Simulation summary

r2SCAN run on monoclinic Sc2MnSi2 (scandium manganese silicide) (C2/m, monoclinic) finished: largest spin moment within a sphere = 3.05 μB
r2SCAN run on orthorhombic Y5MgAg6 intermetallic (Immm, orthorhombic) finished: absorption of a small sphere in water (400 to 700 nm) = 33 μm²/μm³, absorption of a small sphere in water (700 to 1350 nm) = 6.3 μm²/μm³
r2SCAN+rVV10 run on orthorhombic La7AsS5 (Cmcm, orthorhombic) finished: resistivity times mean free path along worst axis = 48.1 ×10⁻¹⁶ Ω m²
r2SCAN run on monoclinic CsRbZnSn intermetallic (P2_1/m, monoclinic), 119Sn Mössbauer effect finished: isomer shift against CaSnO3 or SnO2 (Sn) = 1.99 mm/s, quadrupole splitting (Sn) = 0.18 mm/s, field gradient Vzz (Sn) = -1.90 ×10²¹ V/m², field gradient's asymmetry (Sn) = 0.88
r2SCAN run on orthorhombic Y2Mg3In3 intermetallic (Pmmm, orthorhombic) finished: bulk modulus = 55 GPa
r2SCAN run on orthorhombic NaCd2ScF8 (sodium cadmium scandium fluoride) (Cmmm, orthorhombic) finished: electron mass (along c) = 0.56 m_e, electron mass (along b) = 0.62 m_e, electron mass (along a) = 0.64 m_e
r2SCAN run on orthorhombic BaIr2Ga2 intermetallic (Fddd, orthorhombic) finished: computed band gap with spin-orbit coupling = 0.00 eV
r2SCAN shifted to the HSE06 gap run on tetragonal K3VO4 (tripotassium orthovanadate) (I-42m, tetragonal) finished: onset of direct absorption at 1 per μm = 5.39 eV, computed onset above band gap = 0.19 eV, onset of direct absorption at 10 per μm = 5.49 eV, direct absorption at 589 nm = 0.00 per μm, efficiency of an ideal solar cell 0.5 μm thick by direct absorption = 0.0 %
r2SCAN run on Mg5Al2 (Ibam) finished: nearest neighbours (Mg–Al) = 2.85 Å
r2SCAN run on monoclinic La4Rh2Zn5 intermetallic (P2/m, monoclinic) finished: nearest neighbours (Zn–Zn) = 2.58 Å, nearest neighbours (Rh–Zn) = 2.68 Å, nearest neighbours (La–Rh) = 2.81 Å
r2SCAN run on tetragonal Pt12Cu3Al intermetallic (P4/mmm, tetragonal) finished: states at the Fermi level = 0.80 per eV per atom
r2SCAN run on Ni6AgAl (P4/mmm) finished: colour CIELAB (L*) = 85, colour CIELAB (a*) = -1, colour CIELAB (b*) = 4, colour CIELAB (C*) = 4
HSE06 run on orthorhombic Cs3TlO2 (cesium thallium oxide) (Pmmn, orthorhombic) finished: computed least direct gap = 1.58 eV, computed band gap with spin-orbit coupling = 1.60 eV, computed least direct gap with spin-orbit coupling = 1.60 eV
r2SCAN+rVV10 run on monoclinic AgBi2O3F (P2_1/m, monoclinic) finished: mean electron mass = 0.80 electron masses
r2SCAN run on Ba2ZnSi2 (C2/m) finished: magnetisation = 0.013 T, spin polarisation at Fermi level = 33 %
r2SCAN run on SrMgZn2Ga (Imm2) finished: shear modulus = 24.6 GPa, Young's modulus = 63.1 GPa, Poisson ratio = 0.28, density = 4.74 g/cm³, hydrostatic bulk modulus = 48.6 GPa, universal anisotropy index = 0.70